Zr3Te in P4/mmm, tetragonal by r2SCAN → bare conduction-electron plasma energy E_p 3.84 eV, lowest unscreened intraband plasma energy over electric-field directions 3.43 eV, lowest volume plasmon energy E_p 17.70 eV, fraction of incident sunlight absorbed by an opaque specimen 45 %, T_vis of a 10 nm film 24 %, spectral width of the hyperbolic regime 0.00 eV
V3C in Pmmn, orthorhombic by r2SCAN → bare conduction-electron plasma energy E_p 3.33 eV, lowest unscreened intraband plasma energy over electric-field directions 2.63 eV, lowest volume plasmon energy E_p 15.69 eV, fraction of incident sunlight absorbed by an opaque specimen 41 %, T_vis of a 10 nm film 16 %, spectral width of the hyperbolic regime 0.00 eV
Sr6CaMg5 in Cmmm, orthorhombic by r2SCAN → bare conduction-electron plasma energy E_p 2.87 eV, lowest unscreened intraband plasma energy over electric-field directions 2.67 eV, lowest volume plasmon energy E_p 8.04 eV, quasi-static Q_LSPR (−ε_1/ε_2) at 633 nm 0.70, fraction of incident sunlight absorbed by an opaque specimen 33 %, T_vis of a 10 nm film 47 %
BaPtZnIn2 in P4/nmm by r2SCAN → bare conduction-electron plasma energy E_p 4.22 eV, lowest unscreened intraband plasma energy over electric-field directions 2.96 eV, lowest volume plasmon energy E_p 10.75 eV, quasi-static Q_LSPR (−ε_1/ε_2) at 633 nm 0.63, fraction of incident sunlight absorbed by an opaque specimen 36 %, T_vis of a 10 nm film 31 %
ScRu2Ge in P4/mmm, tetragonal by r2SCAN → bare conduction-electron plasma energy E_p 5.15 eV, lowest unscreened intraband plasma energy over electric-field directions 5.01 eV, lowest volume plasmon energy E_p 17.99 eV, fraction of incident sunlight absorbed by an opaque specimen 50 %, T_vis of a 10 nm film 28 %, spectral width of the hyperbolic regime 0.00 eV
SrPt3Bi3 in P63/m, hexagonal by r²SCAN+rVV10 → bare conduction-electron plasma energy E_p 3.04 eV, lowest unscreened intraband plasma energy over electric-field directions 2.20 eV, lowest volume plasmon energy E_p 11.55 eV, fraction of incident sunlight absorbed by an opaque specimen 47 %, T_vis of a 10 nm film 29 %, spectral width of the hyperbolic regime 0.00 eV
NiRh2Cu in P4mm, tetragonal by r2SCAN → bare conduction-electron plasma energy E_p 5.32 eV, lowest unscreened intraband plasma energy over electric-field directions 4.70 eV, quasi-static Q_LSPR (−ε_1/ε_2) at 633 nm 0.88, fraction of incident sunlight absorbed by an opaque specimen 23 %, T_vis of a 10 nm film 16 %, spectral width of the hyperbolic regime 0.00 eV
ErNi2B2C in I4/mmm, tetragonal by r2SCAN → bare conduction-electron plasma energy E_p 4.76 eV, lowest unscreened intraband plasma energy over electric-field directions 4.54 eV, lowest volume plasmon energy E_p 19.55 eV, fraction of incident sunlight absorbed by an opaque specimen 45 %, T_vis of a 10 nm film 26 %, spectral width of the hyperbolic regime 0.00 eV
Y4IrIn3 in P4/mmm, tetragonal by r2SCAN → bare conduction-electron plasma energy E_p 3.80 eV, lowest unscreened intraband plasma energy over electric-field directions 2.68 eV, lowest volume plasmon energy E_p 12.40 eV, fraction of incident sunlight absorbed by an opaque specimen 43 %, T_vis of a 10 nm film 25 %, spectral width of the hyperbolic regime 0.00 eV
Sc4RuPd3 in P4/mmm, tetragonal by r2SCAN → bare conduction-electron plasma energy E_p 5.43 eV, lowest unscreened intraband plasma energy over electric-field directions 5.00 eV, lowest volume plasmon energy E_p 10.98 eV, quasi-static Q_LSPR (−ε_1/ε_2) at 633 nm 0.41, fraction of incident sunlight absorbed by an opaque specimen 40 %, T_vis of a 10 nm film 44 %
Rh6Sn3B2Bi2 in P-62m by r2SCAN → bare conduction-electron plasma energy E_p 2.89 eV, lowest unscreened intraband plasma energy over electric-field directions 2.41 eV, lowest volume plasmon energy E_p 15.59 eV, quasi-static Q_LSPR (−ε_1/ε_2) at 633 nm 0.03, fraction of incident sunlight absorbed by an opaque specimen 43 %, T_vis of a 10 nm film 29 %
SrIn6Sn4 in P-6m2, hexagonal by r2SCAN → bare conduction-electron plasma energy E_p 4.55 eV, lowest unscreened intraband plasma energy over electric-field directions 4.35 eV, lowest volume plasmon energy E_p 11.69 eV, quasi-static Q_LSPR (−ε_1/ε_2) at 633 nm 0.81, fraction of incident sunlight absorbed by an opaque specimen 25 %, T_vis of a 10 nm film 14 %
Ca5Zn3 in P4/mmm, tetragonal by r2SCAN → bare conduction-electron plasma energy E_p 4.69 eV, lowest unscreened intraband plasma energy over electric-field directions 4.58 eV, lowest volume plasmon energy E_p 9.65 eV, quasi-static Q_LSPR (−ε_1/ε_2) at 633 nm 2.0, fraction of incident sunlight absorbed by an opaque specimen 30 %, T_vis of a 10 nm film 57 %
Y2Au8Ga in Immm, orthorhombic by r2SCAN → bare conduction-electron plasma energy E_p 4.93 eV, lowest unscreened intraband plasma energy over electric-field directions 4.16 eV, lowest volume plasmon energy E_p 11.79 eV, quasi-static Q_LSPR (−ε_1/ε_2) at 633 nm 0.52, fraction of incident sunlight absorbed by an opaque specimen 34 %, T_vis of a 10 nm film 27 %
SrHfTiIr2 in I-4m2, tetragonal by r2SCAN → bare conduction-electron plasma energy E_p 2.81 eV, lowest unscreened intraband plasma energy over electric-field directions 2.65 eV, lowest volume plasmon energy E_p 9.55 eV, fraction of incident sunlight absorbed by an opaque specimen 51 %, T_vis of a 10 nm film 28 %, spectral width of the hyperbolic regime 0.00 eV
YScMg4Zn2 in P-4m2, tetragonal by r2SCAN → bare conduction-electron plasma energy E_p 4.66 eV, lowest unscreened intraband plasma energy over electric-field directions 4.54 eV, lowest volume plasmon energy E_p 11.88 eV, quasi-static Q_LSPR (−ε_1/ε_2) at 633 nm 0.09, fraction of incident sunlight absorbed by an opaque specimen 42 %, T_vis of a 10 nm film 25 %
Sc6IrSe2 in P-62m by r2SCAN → bare conduction-electron plasma energy E_p 1.81 eV, lowest unscreened intraband plasma energy over electric-field directions 1.35 eV, lowest volume plasmon energy E_p 10.17 eV, quasi-static Q_LSPR (−ε_1/ε_2) at 633 nm 0.34, fraction of incident sunlight absorbed by an opaque specimen 46 %, T_vis of a 10 nm film 36 %
IrInSn2 in Cmcm by r2SCAN → bare conduction-electron plasma energy E_p 3.27 eV, lowest unscreened intraband plasma energy over electric-field directions 2.56 eV, lowest volume plasmon energy E_p 14.78 eV, fraction of incident sunlight absorbed by an opaque specimen 44 %, T_vis of a 10 nm film 16 %, spectral width of the hyperbolic regime 0.00 eV
Mn2CoAl in P4mm, tetragonal by r2SCAN → bare conduction-electron plasma energy E_p 3.77 eV, lowest unscreened intraband plasma energy over electric-field directions 2.61 eV, lowest volume plasmon energy E_p 16.53 eV, fraction of incident sunlight absorbed by an opaque specimen 49 %, T_vis of a 10 nm film 23 %, spectral width of the hyperbolic regime 0.00 eV
Sr2RhPt3Sn4 in P-4m2, tetragonal by r2SCAN → bare conduction-electron plasma energy E_p 4.25 eV, lowest unscreened intraband plasma energy over electric-field directions 2.57 eV, lowest volume plasmon energy E_p 12.28 eV, quasi-static Q_LSPR (−ε_1/ε_2) at 633 nm 0.71, fraction of incident sunlight absorbed by an opaque specimen 37 %, T_vis of a 10 nm film 37 %
ScMgZrAg in P4mm by r2SCAN → bare conduction-electron plasma energy E_p 3.77 eV, lowest unscreened intraband plasma energy over electric-field directions 2.96 eV, lowest volume plasmon energy E_p 12.17 eV, quasi-static Q_LSPR (−ε_1/ε_2) at 633 nm 0.49, fraction of incident sunlight absorbed by an opaque specimen 36 %, T_vis of a 10 nm film 23 %
Sc2Mg3Hf2 in Cmmm, orthorhombic by r2SCAN → bare conduction-electron plasma energy E_p 2.76 eV, lowest unscreened intraband plasma energy over electric-field directions 1.95 eV, lowest volume plasmon energy E_p 13.54 eV, quasi-static Q_LSPR (−ε_1/ε_2) at 633 nm 0.45, fraction of incident sunlight absorbed by an opaque specimen 36 %, T_vis of a 10 nm film 22 %
ScAu4Al3 in R-3m, rhombohedral by r2SCAN → bare conduction-electron plasma energy E_p 5.80 eV, lowest unscreened intraband plasma energy over electric-field directions 5.64 eV, lowest volume plasmon energy E_p 12.65 eV, quasi-static Q_LSPR (−ε_1/ε_2) at 633 nm 0.41, fraction of incident sunlight absorbed by an opaque specimen 31 %, T_vis of a 10 nm film 22 %
TiTaMnFe in F-43m by r2SCAN → bare conduction-electron plasma energy E_p 3.51 eV, lowest volume plasmon energy E_p 10.68 eV, fraction of incident sunlight absorbed by an opaque specimen 44 %, T_vis of a 10 nm film 11 %, mean imaginary part of the interband dielectric function from 800 to 2500 nm 17